Calculated properties

According to PET-OMat-S (machine-learned potential), rhombohedral RbGeP [R3m] has a G_Hill of 20.96 GPa, a modulus of elasticity (Hill average) of 51.33 GPa, a single-crystal elastic constant C11 of 64.61 GPa, a single-crystal elastic constant C12 of 15.98 GPa, a single-crystal elastic constant C13 of 13.14 GPa and a single-crystal elastic constant C33 of 65.44 GPa.

At the GGA-PBEsol level, monoclinic Na2SnZrS4 [P2/m] shows a G_Hill of 29.93 GPa, a modulus of elasticity (Hill average) of 73.50 GPa, a Poisson's ratio (Voigt–Reuss–Hill average) of 0.228, an aggregate compressional wave velocity VP of 4.775 km/s, a transverse wave speed cT in a polycrystalline solid of 2.835 km/s and a θD^el of 336.6 K.

According to PET-OMat-S (machine-learned potential), Nb3VSn2 [Amm2] has a G_Hill of 70.04 GPa, a modulus of elasticity (Hill average) of 181.0 GPa, a Poisson's ratio (Voigt–Reuss–Hill average) of 0.292, an aggregate compressional wave velocity VP of 5.327 km/s, a transverse wave speed cT in a polycrystalline solid of 2.886 km/s and a θD^el of 361.5 K.

At the PET-OMat-S (machine-learned potential) level, Na6OTe2 [P-3m1] shows a G_Hill of 14.59 GPa, a modulus of elasticity (Hill average) of 36.61 GPa, a single-crystal elastic constant C11 of 44.93 GPa, a single-crystal elastic constant C12 of 15.23 GPa, a single-crystal elastic constant C13 of 15.62 GPa and a single-crystal elastic constant C33 of 41.25 GPa.

According to PET-OMAD-S (machine-learned potential), orthorhombic Sc2ZrN [Immm] has a G_Hill of 41.97 GPa, a modulus of elasticity (Hill average) of 109.8 GPa, a Poisson's ratio (Voigt–Reuss–Hill average) of 0.308, an aggregate compressional wave velocity VP of 5.729 km/s, a transverse wave speed cT in a polycrystalline solid of 3.019 km/s and a θD^el of 386.4 K.

According to PET-OMAD-S (machine-learned potential), tetragonal SrRu2Si2 [I4/mmm] has a G_Hill of 64.75 GPa, a modulus of elasticity (Hill average) of 157.9 GPa, a single-crystal elastic constant C11 of 212.9 GPa, a single-crystal elastic constant C12 of 73.47 GPa, a single-crystal elastic constant C13 of 55.47 GPa and a single-crystal elastic constant C33 of 106.5 GPa.

According to SevenNet-0 (machine-learned potential), tetragonal Ti2MoNi [P4/mmm] has a G_Hill of 9.13 GPa, a modulus of elasticity (Hill average) of 26.95 GPa, a single-crystal elastic constant C11 of 231.3 GPa, a single-crystal elastic constant C12 of 170.6 GPa, a single-crystal elastic constant C13 of 164.8 GPa and a single-crystal elastic constant C33 of 219.3 GPa.

According to DFT-LDA, rhombohedral LaBiAl2O6 [R3] has a G_Hill of 113.0 GPa, a modulus of elasticity (Hill average) of 280.2 GPa, a single-crystal elastic constant C11 of 356.4 GPa, a single-crystal elastic constant C12 of 122.5 GPa and a single-crystal elastic constant C13 of 77.69 GPa.

At the r²SCAN level, monoclinic ordered Ge0.5Sn0.5O2 [P2/c] shows a G_Hill of 114.0 GPa, a modulus of elasticity (Hill average) of 293.0 GPa, a Poisson's ratio (Voigt–Reuss–Hill average) of 0.286, an aggregate compressional wave velocity VP of 7.506 km/s and a transverse wave speed cT in a polycrystalline solid of 4.112 km/s.

According to rigid-ion Morse (force field), orthorhombic BaSrSnO4 [Cmcm] has a G_Hill of 52.14 GPa, a modulus of elasticity (Hill average) of 134.1 GPa, a Poisson's ratio (Voigt–Reuss–Hill average) of 0.286, an aggregate compressional wave velocity VP of 5.317 km/s, a transverse wave speed cT in a polycrystalline solid of 2.911 km/s and a θD^el of 385.8 K.

According to PBE0-1/3, Ga2AlAsSeS2 [Cm] has a G_Hill of 28.93 GPa, a modulus of elasticity (Hill average) of 72.04 GPa, an ω_max(Γ) of the simulation cell of 443.9 cm-1, a ΔE_mix vs. Cm Ga2AlAsSe3 and Cm Ga2AlAsS3 of 11.80 meV atom⁻¹, a Poisson's ratio (Voigt–Reuss–Hill average) of 0.245 and an aggregate compressional wave velocity VP of 4.644 km/s.

According to GGA-PBEsol, wurtzite boron phosphide [P63mc] has a G_Hill of 163.9 GPa, a modulus of elasticity (Hill average) of 372.1 GPa, a single-crystal elastic constant C11 of 412.9 GPa, a single-crystal elastic constant C12 of 63.15 GPa, a single-crystal elastic constant C13 of 27.69 GPa and a single-crystal elastic constant C33 of 465.1 GPa. In experiments on BP (F-43m), the shear modulus is 136 GPa and the Young's modulus is 324 GPa.